crystal & case & method & remark & result \\
\hline
amorphous phase of InGaZnO$_4$ (270 K/ps quench) & In atom (with a share of the trapped electrons; neighbours O at 2.02, 2.09 and 2.29 Å; nearest metal Zn at 2.68 Å; 1.43 Å from the defect) at an O vacancy (charge 0; the missing O was bonded to 1 In and 3 Zn; nearest metals In at 1.4 Å, Zn at 1.7 Å, Zn at 2.1 Å, Zn at 2.4 Å and Ga at 3.7 Å) & HSE06 on r²SCAN geometries & such values missed their lab check, which had only other elements; a learned potential made the glass & quadrupole coupling C_Q of ¹¹⁵In -374 MHz; field-gradient asymmetry η 0.56 \\
amorphous In-Ga-Zn oxide (In:Ga:Zn = 10:1:1) & In atom (bonded to 5 O at 2.06 to 2.17 Å), defect-free, quenched sample 1 & r²SCAN with semicore states & such values missed their lab check, which had only other elements; a learned potential made the glass & quadrupole coupling C_Q of ¹¹⁵In -172 MHz \\
indium gallium oxide (amorphous, 2 In per 1 Ga) & In atom (bonded to 7 O; 2.70 Å from the defect) at interstitial H (charge +1; as a hydroxyl; nearest metals In at 2.4 Å, In at 2.6 Å, In at 2.7 Å, In at 2.7 Å and Ga at 2.9 Å) & DFT (r2SCAN) & such values missed their lab check, which had only other elements; a learned potential made the glass; the sign means little, as η is near 1 & quadrupole coupling C_Q of ¹¹⁵In -256 MHz; field-gradient asymmetry η 0.98 \\
amorphous oxide with a metal composition of In:Ga:Zn = 4:1:1 & In atom (bonded to 6 O; to 5 O without the defect; 3.80 Å from the defect) at an O vacancy (charge +2; the missing O was bonded to 2 In, 1 Ga and 1 Zn; nearest metals Ga at 2.3 Å, In at 2.3 Å, In at 2.5 Å, Zn at 2.7 Å and In at 3.6 Å) & DFT (r2SCAN) & such values missed their lab check, which had only other elements; a learned potential made the glass; includes a lasting rearrangement of the glass; the sign means little, as η is near 1 & quadrupole coupling C_Q of ¹¹⁵In 137 MHz; field-gradient asymmetry η 0.97 \\
In$_2$O$_3$ in the amorphous phase & In atom (bonded to 6 O at 2.10 to 2.34 Å), undefected host, quenched structure no. 3 & HSE06 on r²SCAN geometries & such values missed their lab check, which had only other elements; a learned potential made the glass & quadrupole coupling C_Q of ¹¹⁵In 158 MHz \\
amorphous In-Ga-Zn oxide (In:Ga:Zn = 3:1:1) & In atom (bonded to 6 O; 3.92 Å from the defect) at an O vacancy holding one H (charge -1; as H on metal; the missing O was bonded to 2 In and 2 Zn; nearest metals Ga at 1.6 Å, In at 1.6 Å, Zn at 2.1 Å, Ga at 3.2 Å and Zn at 3.4 Å) & LAK on r²SCAN geometries & such values missed their lab check, which had only other elements; a learned potential made the glass; it may ionize in a larger cell; metals trap two of the electrons, and in HSE06 such forms are almost never as stable as charge +1 & quadrupole coupling C_Q of ¹¹⁵In 158 MHz \\
amorphous oxide with a metal composition of In:Ga:Zn = 3:2:1 & In atom (bonded to 5 O; 3.83 Å from the defect) at an O vacancy (charge +2; the missing O was bonded to 3 In and 1 Ga; nearest metals Ga at 2.1 Å, In at 2.3 Å, In at 2.4 Å, In at 2.8 Å and Zn at 2.9 Å) & HSE06 on r²SCAN geometries & such values missed their lab check, which had only other elements; a learned potential made the glass; includes a lasting rearrangement of the glass & quadrupole coupling C_Q of ¹¹⁵In -210 MHz \\
amorphous oxide with a metal composition of In:Ga:Zn = 2:2:1 & In atom (bonded to 6 O at 2.10 to 2.29 Å), undefected host, quenched structure no. 1 & LAK on r²SCAN geometries & such values missed their lab check, which had only other elements; a learned potential made the glass & quadrupole coupling C_Q of ¹¹⁵In -220 MHz \\
amorphous oxide with a metal composition of In:Ga:Zn = 5:1:3 & In atom (bonded to 5 O; 3.95 Å from the defect) at an O vacancy holding one H (charge +1; as H on metal; the missing O was bonded to 3 In and 1 Zn; nearest metals Zn at 1.6 Å, In at 2.1 Å, In at 2.6 Å, Zn at 3.0 Å and In at 3.0 Å) & DFT (r2SCAN) & such values missed their lab check, which had only other elements; a learned potential made the glass & quadrupole coupling C_Q of ¹¹⁵In 218 MHz; field-gradient asymmetry η 0.83 \\
amorphous oxide with a metal composition of In:Ga:Zn = 1:3:2 & In atom (bonded to 6 O; 2.86 Å from the defect) at interstitial H (charge +1; as a hydroxyl; nearest metals Ga at 2.4 Å, Zn at 2.6 Å, In at 2.6 Å, Ga at 2.7 Å and Zn at 2.9 Å) & DFT (r2SCAN) & such values missed their lab check, which had only other elements; a learned potential made the glass & quadrupole coupling C_Q of ¹¹⁵In 317 MHz; field-gradient asymmetry η 0.52 \\
indium zinc oxide (amorphous, 1 In per 1 Zn) & In atom (bonded to 6 O; 2.74 Å from the defect) at an O vacancy holding two H (charge +2; as one H on metal and a hydroxyl; the missing O was bonded to 4 In; nearest metals In at 2.0 Å, In at 2.1 Å, In at 2.4 Å, In at 2.6 Å and In at 3.5 Å) & DFT (r2SCAN) & such values missed their lab check, which had only other elements; a learned potential made the glass & quadrupole coupling C_Q of ¹¹⁵In -249 MHz; field-gradient asymmetry η 0.69 \\
amorphous oxide with a metal composition of In:Ga:Zn = 3:1:2 & In atom (bonded to 5 O at 2.08 to 2.31 Å), undefected host, quenched structure no. 6 & DFT (r2SCAN) & such values missed their lab check, which had only other elements; a learned potential made the glass & quadrupole coupling C_Q of ¹¹⁵In 218 MHz; field-gradient asymmetry η 0.68 \\
indium zinc oxide (amorphous, 2 In per 1 Zn) & In atom (bonded to 6 O at 2.15 to 2.27 Å), undefected host, quenched structure no. 2 & DFT (r2SCAN) & such values missed their lab check, which had only other elements; a learned potential made the glass & quadrupole coupling C_Q of ¹¹⁵In 97 MHz; field-gradient asymmetry η 0.67 \\
amorphous oxide with a metal composition of In:Ga:Zn = 1:1:4 & In atom (bonded to 4 O; 3.40 Å from the defect) at an O vacancy holding one H (charge +1; as H on metal; the missing O was bonded to 4 Zn; nearest metals Zn at 1.9 Å, Zn at 2.1 Å, Zn at 2.4 Å, Zn at 2.8 Å and Zn at 2.9 Å) & HSE06 on r²SCAN geometries & such values missed their lab check, which had only other elements; a learned potential made the glass & quadrupole coupling C_Q of ¹¹⁵In -150 MHz \\
amorphous In-Ga-Zn oxide (In:Ga:Zn = 1:1:2) & In atom (with a share of the trapped electrons; neighbours O at 2.13, 2.15, 2.19 and 2.31 Å; nearest metal Zn at 2.72 Å; 4.12 Å from the defect) at interstitial H (charge -1; as a hydroxyl; nearest metals Zn at 2.5 Å, In at 2.6 Å, Zn at 2.6 Å, Zn at 2.9 Å and Zn at 3.0 Å) & HSE06 on r²SCAN geometries & such values missed their lab check, which had only other elements; a learned potential made the glass; it may ionize in a larger cell; metals trap two of the electrons, and in HSE06 such forms are almost never as stable as charge +1; includes a lasting rearrangement of the glass & quadrupole coupling C_Q of ¹¹⁵In -317 MHz; field-gradient asymmetry η 0.33 \\
indium zinc oxide (amorphous, 5 In per 1 Zn) & In atom (bonded to 6 O; to 5 O without the defect; 3.02 Å from the defect) at an O vacancy (charge +2; the missing O was bonded to 2 In and 1 Zn; nearest metals In at 1.9 Å, Zn at 2.0 Å, In at 2.2 Å, In at 3.0 Å and In at 3.2 Å) & LAK on r²SCAN geometries & such values missed their lab check, which had only other elements; a learned potential made the glass; the structure isn't a minimum in HSE06; the sign means little, as η is near 1 & quadrupole coupling C_Q of ¹¹⁵In -211 MHz \\